Calculated properties

Crystal & Space group & Case & Method & Remark & Result \\
\hline
atomic Cl adsorbed on Si-terminated C54-TiSi2(111) precovered with 10.3 CH3 per nm² & - & 1.36 nm² cell & rev-vdW-DF2 & this method missed its lab check on clean surfaces; the surface itself rearranges; the layer rearranges into a higher form than its reference, and a lower one may exist; an adsorbed state may be short-lived; the layer has a lower arrangement that the search missed; may include a further rebuilding of the surface & surface binding energy of the adsorbate, E$_b$ (negative if bound) -3.01 eV \\
(111)-oriented Si slab with each top Si atom singly terminated by F & - & recoil ejection of Si from the surface, kick along the outward normal to the Si atom, which has 4 Si-Si bonds to the surface and lies 2.36 Å below the highest atom, 1.15 nm² cell at 0 K, one trajectory after a recoil of 13.01 eV & r2SCAN molecular dynamics & - & net potential-energy increase ΔE$_p$ after 54.51 fs 8.49 eV; net potential-energy increase ΔE$_p$ after 66.34 fs 9.45 eV; net potential-energy increase ΔE$_p$ after 84.5 fs 10.85 eV; net potential-energy increase ΔE$_p$ after 110.65 fs 11.26 eV \\
4H-carborundum & #186 & nearest-neighbor Ge$_{Si}$–B$_{C}$ pair, 4H polytype, charge +1, spin 1, on the hexagonal site of Si and the quasi-cubic site of C, about C1 symmetry, nucleus: Ge with 3 C at 1.94 to 1.96 Å and 1 B at 2.04 Å, part of the defect, 2.04 Å from the atom with the most spin & PBEsol on HSE06 geometries & the ground state is unsure; the isotropic part lacks core polarization & isotropic component of the germanium-73 hyperfine tensor 0.43 MHz; ⁷³Ge axial hyperfine parameter b (defined by A∥ = a + 2b) -3.21 MHz \\
bare β-Ga2O3(010) & - & ordered monolayer of the thiol C6H6S (R-SH → RS* + H*, R = phenyl, H* on a surface anion), 4.37 molecules per nm², 3 per cell & rev-vdW-DF2 & this kind of calculation missed its lab check; such tilts were far too large & avg. tail tilt vs. surface normal 36 degrees \\
amorphous In-Ga-Zn oxide (In:Ga:Zn = 2:1:1) & - & O atom (bonded to 2 In, 1 Ga and 1 Zn; 3.33 Å from the defect) at an O vacancy with one H 3.4 Å away (charge -1; as H on metal; the missing O was bonded to 3 In and 1 Zn; the metals nearest to the vacant site are Ga at 1.6 Å, In at 1.7 Å, In at 2.4 Å, Zn at 3.0 Å and In at 3.6 Å) & DFT-r2SCAN & not checked against measurements; a learned potential made the glass; metals trap two of the electrons, and in HSE06 such forms are almost never as stable as charge +1; without the cell's charged background, about 0.2 eV higher per unit of positive charge; with the core hole its sign may differ & initial-state ΔBE(O 1s) vs. the O mean in the defect-free film 0.83 eV; initial-state contribution to the O 1s binding energy shift, referenced to the same atom with no defect present 0.24 eV \\
3-atom In cluster on TiN(111) capped by 1 ML NH occupying the N sites of the following layer & - & unreacted with the surface & DFT-PBEsol & the same calculation in r2SCAN+rVV10 missed its lab check; an idealized termination & relative energy of the upright or heaped isomer with respect to the flat-lying isomer 0.20 eV \\
gaseous ZrMeCl3 & - & name: trichloro(methyl)zirconium & binary-encounter-Bethe (BEB) theory on G0W0 levels//ωB97X-D3(BJ) & not checked against measurements & ⟨σ$_{ion}$ v⟩ for Maxwellian electrons at kT_e = 2 eV 3e-16 m³/s; ⟨σ$_{ion}$ v⟩ for Maxwellian electrons at kT_e = 3 eV 3.1e-15 m³/s; ⟨σ$_{ion}$ v⟩ for Maxwellian electrons at kT_e = 5 eV 2.3e-14 m³/s; ⟨σ$_{ion}$ v⟩ for Maxwellian electrons at kT_e = 10 eV 1.2e-13 m³/s \\
*HCHO → *CH$_2$ + *O on CH$_3$*-precovered Ru(0001), 5.9 CH$_3$* nm⁻² & - & 1.02 nm² cell & harmonic transition-state theory on RPBE//rev-vdW-DF2 & - & log10 of the forward rate coefficient in s⁻¹ at 200 °C 6.4; log10 of the forward rate coefficient in s⁻¹ at 300 °C 7.7; log10 of the forward rate coefficient in s⁻¹ at 400 °C 8.6; log10 of the reverse reaction rate per site in s⁻¹ at unit coverages and 300 °C -1.0 \\
amorphous In-Ga-Zn oxide (In:Ga:Zn = 2:3:1) & - & O atom (bonded to 2 In and 1 Ga; 2.79 Å from the defect) at an O vacancy (charge 0; the missing O was bonded to 2 Ga and 1 Zn; nearest metals Ga at 1.5 Å, Zn at 1.8 Å, In at 2.5 Å, Ga at 3.0 Å and Zn at 3.2 Å) & DFT-r2SCAN & such values missed their lab check; a learned potential made the glass & oxygen-17 quadrupolar coupling C_Q 6.32 MHz; EFG tensor asymmetry 0.74 \\
wurtzite-phase Al$_{0.67}$Sc$_{0.33}$N (0001) layer between two grounded Ti-terminated TiN (111) contacts & - & 8 cation planes thick, ordered alloy with zigzag chains of the rarer cation, rock-salt TiN strained to fit the film, abrupt single-domain model, with 1/3 H added for each outermost cation at its top interface, polarized toward the top interface & r2SCAN+rVV10 & the same calculation in HSE06 missed its lab check; the electrode is strained by up to 5.6% & E$_C$ − E$_F$ at the interface that the polarisation points away from 0.71 eV; electron injection barrier at the electrode to which the polarization points 1.46 eV; hole Schottky barrier height with polarization pointing away from the interface 2.66 eV; E$_F$ − E$_V$ at the interface that the polarisation points towards 1.91 eV \\
antipolar orthorhombic (Pbca) ZrO2 with Ba on 6.25% of the cation sites and compensating vacancies on 3.12% of the O sites & - & clamped to the polar phase's (111) plane at +2% biaxial strain, in its own lowest orientation, one quasi-random Zr30Ba2O62 cell & DFT (LDA) & not checked against measurements & shortest lattice parameter of the pseudocubic cell 5.028 angstrom; intermediate-length cell edge in the pseudocubic setting 5.136 angstrom; longest pseudocubic axis 5.294 angstrom \\
fcc Cu (perfect crystal) & - & pulled normal to (321) at 0 K with the lateral lattice held and no shear, in its smallest cell, which allows no slip, tension positive & DFT-PBEsol & - & stress along the loading direction at 0% strain 0.5 GPa; stress along the loading direction at 3% strain 7.3 GPa; stress along the loading direction at 6% strain 12.3 GPa; stress along the loading direction at 9% strain 16.1 GPa; stress along the loading direction at 12% strain 19.0 GPa; stress along the loading direction at 15% strain 20.9 GPa \\
CH$_3$C(CH$_2$)CH$_3$ adsorbate on the Al/Ru-terminated RuAl(110) facet & - & - & r2SCAN+rVV10//rev-vdW-DF2 & the same calculation in rev-vdW-DF2 missed its lab check on binding energies; the slab's lower magnetic state isn't used & harmonic-oscillator adsorption free energy at 10 Pa, 200 °C -0.16 eV; harmonic-oscillator adsorption free energy at 10 Pa, 300 °C 0.11 eV; harmonic-oscillator adsorption free energy at 10 Pa, 400 °C 0.37 eV \\
amorphous ternary oxide containing indium and gallium in a mole ratio of 1 to 1 & - & H atom (neighbours In at 1.73 Å (which has 4 O); nearest O at 2.33 and 2.72 Å) at an O vacancy with one H 2.5 Å away (charge -1; as H on metal; the missing O was bonded to 3 In; the metals nearest to the vacant site are In at 1.6 Å, In at 1.9 Å, In at 2.2 Å, Ga at 3.2 Å and In at 3.5 Å) & LAK on r2SCAN geometries & such values missed their lab check, which had only other elements; a learned potential made the glass; metals trap two of the electrons, and in HSE06 such forms are almost never as stable as charge +1 & ²H C_Q 0.060 MHz; EFG tensor asymmetry 0.19 \\
bare Nb(110) & - & ordered monolayer of the thiol C8H18S (R-SH → RS* + ½ H2, R = octyl), 3.72 molecules per nm², 2 per cell & rev-vdW-DF2 & - & n(gauche) for the tail bonds 0 per cell; average number of bonds formed with the substrate 4 per molecule; average length of the bonds between the molecule's sulfur and surface niobium 2.60 angstrom \\
wurtzite GaN & P63mc & Mn on Ga's site next to Zn on Ga's site, in its lowest form at each charge & DD-r2SCAN & not checked against measurements & lowest principal value of the elastic dipole tensor for q = -1, E$_F$ = E$_{VBM}$ (positive = expansive) 1.3 eV; intermediate principal value of the force dipole tensor (elastic dipole, positive for dilation of the crystal) in the -1 charge state, E$_F$ at the valence band top 6.0 eV; maximum principal elastic dipole, charge -1, E$_F$ − E$_{VBM}$ = 0 (positive for expansion) 6.4 eV \\
gas-phase formation of MoCl$_3$F$_2$ and HCl from MoCl$_4$F and HF by protonolysis & - & - & ωB97M-V//ωB97X-D3(BJ) & this method missed its lab check on activation energies & Δ‡H at 298 K (doublet PES, referenced to separated reactants) 8.4 kJ mol⁻¹ \\
the first transition state in the aqueous cleavage of the Si-N bond of Si(NH2)F2-N(SiH3)2 (a cluster model of silicon nitride) by water (helped by NH3) & - & 3 further explicit waters, etchant at 1 mol/L, associative path; at this point: Si-O forms & ωB97M-V/SMD//B3LYP-D4 & - & Wiberg bond index of the Si–N bond to the leaving group 0.80; IAO-derived charge of the silicon center 1.94 e; IAO-derived partial atomic charge on the N being displaced -1.34 e \\
α-cristobalite SiO$_2$(101) slab bearing 4.9 single silanols (≡Si-OH) per square nanometer of surface & - & band of the O-H stretch of OH bonded to Si (2 modes per cell) at the reacting site before the step O-SiMe3* + AlCl3 → O-AlCl2* + SiMe3Cl (earlier: SiMe3(NMe2) binds at O-H and loses NMe2 as HNMe2), 1.6 nm² cell & DFT-PBEsol & not checked against measurements & IR band intensity per simulation cell (electric field along the surface normal) 32 km/mol \\
In_Hf point defect close to the interface of amorphous HfO$_2$ on amorphous InGa$_3$Zn$_2$O$_8$ & - & 5.7 Å into the amorphous HfO2 from interface 2, at a site bonded to 7 O & TASK & one site in one model; includes a wider rearrangement of the stack; involves a charge at which the stack's own anions bond to each other; not converged with the cell's size; the same calculation in HSE06 missed its lab check & effective electron correlation energy, U_eff, of the defect in charge state 0 -1.10 eV \\
free-standing (-111) slab of monoclinic (P21/c) Hf$_{0.5}$Zr$_{0.5}$O$_2$ with 6 cation layers & - & Hf and Zr in alternate planes, with 2 H2O taken up on each face per 44 Å² cell & r2SCAN+rVV10 & not checked against measurements; sensitive to the arrangement of H; the k-mesh can miss a band edge & IE (higher-E$_{vac}$ face) 6.58 eV; surface ionization potential on the side where the vacuum level lies lower 6.54 eV; electron affinity (EA) at the higher-vacuum-level face 2.27 eV; EA (lower-vacuum-level face) 2.23 eV; calculated VBM–CBM gap (counting any surface states) 4.3 eV \\
alpha-aluminium oxide & #167 & nearest-neighbor Ga$_{Al}$–C$_{Al}$ pair, in its lowest form at each charge & DFT-r2SCAN & the supercell may bias an open shell's anisotropy; not checked against measurements & lowest principal value of the elastic dipole tensor for q = +3, E$_F$ = E$_{VBM}$ (positive = expansive) 1.0 eV; intermediate principal value of the force dipole tensor (elastic dipole, positive for dilation of the crystal) in the +3 charge state, E$_F$ at the valence band top 2.6 eV; maximum principal elastic dipole, charge +3, E$_F$ − E$_{VBM}$ = 0 (positive for expansion) 34.4 eV \\
amorphous In-Ga-Zn oxide (In:Ga:Zn = 1:4:1) & - & Ga atom (bonded to 5 O; 2.86 Å from the defect) at an O vacancy holding two H (charge 0; as two H on metals; the missing O was bonded to 1 In, 1 Ga and 1 Zn; nearest metals Zn at 2.1 Å, Ga at 2.2 Å, In at 2.6 Å, Ga at 2.8 Å and Zn at 3.1 Å) & DFT-r2SCAN & such values missed their lab check; a learned potential made the glass & gallium-71 quadrupolar coupling C_Q -12.1 MHz; EFG tensor asymmetry 0.89 \\
single W atom adsorbed on a pseudomorphic Pd bilayer on Mo(110) & - & - & DFT-PBEsol & not checked against measurements; the adatom is metastable, as it's lower once it enters or rearranges the surface; it may sink or react before it hops; the adatom is partly embedded, or the surface buckles under it; probably depends on the cell's size; the added element's arrangement is assumed & surface exchange barrier 0.087 eV \\
amorphous Ga-Zn oxide (Ga:Zn = 1:2) & - & O atom (bonded to 4 Zn; 3.17 Å from the defect) at an O vacancy holding two H (charge 0; as two H on metals; the missing O was bonded to 1 Ga and 3 Zn; nearest metals Ga at 1.7 Å, Zn at 2.2 Å, Zn at 2.4 Å, Zn at 2.5 Å and Zn at 3.3 Å) & LAK on r2SCAN geometries & such values missed their lab check; a learned potential made the glass; includes a lasting rearrangement of the glass & oxygen-17 quadrupolar coupling C_Q -1.91 MHz \\
interstitial H in amorphous In-Ti oxide (In:Ti = 5:1) & - & mean over samples, Fermi level at the conduction band minimum, against ½H2 & HISS & a learned potential made the glass; not checked against measurements; single trapped electrons weren't searched, and may be lower in hybrids & ΔE$_f$ of the most stable configuration among the sites, q = +1 -0.86 eV; formation energy at the most stable site in charge state -1 (hydride only at charge -1) 0.25 eV \\
perovskite (SrZrO$_3$)_8 cell with Y occupying 1 and Ta occupying 1 of the Zr positions & - & lowest arrangement found, stress-free, space group P-1 & HSE06 on r2SCAN+rVV10 geometries & not checked against measurements & calculated VBM–CBM gap 4.8 eV \\
bond scission in Ta(CH$_3$)$_3$Cl$_2$* to give Ta(CH$_3$)$_2$Cl$_2$* and CH$_3$* on Al-terminated Al$_3$Ta(110) with a pre-existing Ta adlayer of 17.9 atoms per nm² & - & 1.4 nm² cell & harmonic transition-state theory on optB88-vdW//rev-vdW-DF2 & the same calculation in rev-vdW-DF2 missed its lab check on clean surfaces' barriers; may be too fast, as any rise to the separated fragments isn't counted; DFT didn't follow the whole path; further bonds break past the saddle & log10 of the reaction probability per gas-surface collision at 300 °C 0.0 \\
w-aluminium nitride & - & nearest-neighbor N$_{i}$–Hf$_{Al}$ pair, in its lowest form at each charge & DFT-HSE06 & not checked against measurements & relaxation volume of the defect with charge -2, electron chemical potential at the VBM 17.3 Å^3; V$_{rel}$ (q = -2, E$_F$ = CBM) 3.3 Å^3; ∂E^f/∂ε$_{biax}$, (001) plane, tensile ε > 0, q = -2, E$_F$ = VBM -666 meV/%; strain sensitivity of the defect formation energy under [100] uniaxial tensile stress, signed minimum over orientations (q = -2, Fermi level at VBM) -259 meV/%; strain coefficient of the formation energy (tension positive) for uniaxial loading along [100] with free lateral relaxation, most positive over orientations, charge -2, Fermi level at E$_V$ -191 meV/% \\
the aqueous oxidation of the Ge-Si bond of GeH(SiH3)(OH)-SiH3 (a cluster model of SiGe) by H2O2 with HF & - & 3 further explicit waters, etchant at 1 mol/L, its parts already together, multistep oxidation & PBE0-D3(BJ)/SMD//B3LYP-D4 & this method missed its lab check & G(reactant complex) − G(separated reactants) at 25 °C 12.9 kJ mol⁻¹; free energy of TS1 with respect to the isolated reactants at 25 °C (Si–F formation with 2 H transfers) 64.3 kJ mol⁻¹; ΔG of the pre-cleavage intermediate measured from the separated reactants at 25 °C 25.7 kJ mol⁻¹; Gibbs energy of the second transition state relative to the separated reactants (Ge-O forms, Si-O forms, Ge-Si breaks, O-O breaks and 2 H transfers, 25 °C) 77.9 kJ/mol; G(product complex) − G(separated reactants) at 25 °C -422.0 kJ mol⁻¹ \\
monoclinic HfO2 & P21/c & Y on Hf's site next to interstitial H, net spin 0 μB at charge 0 and 1 μB at charge -1 & HISS & one charge is never the lowest (negative U); from an extrapolated curve; such values missed their lab check & lattice relaxation energy in charge state -1, starting from the relaxed structure of charge state 0 0.93 eV; Huang–Rhys factor for lattice relaxation after the charge-state change 0 → -1, evaluated in charge state -1 24 \\
monoclinic zirconium oxide & - & nearest-neighbor Y$_{Zr}$–Ta$_{Zr}$ pair, charge -1, spin 1/2, about C1 symmetry, nucleus: Zr with 7 O at 2.05 to 2.28 Å, 3.43 Å from the atom with the most spin & PBEsol on HSE06 geometries & hardly checked against measurements for such a metal; the isotropic part is numerically unsure by about 3 MHz; the isotropic part lacks core polarization & isotropic hyperfine parameter a for zirconium-91 -13.8 MHz \\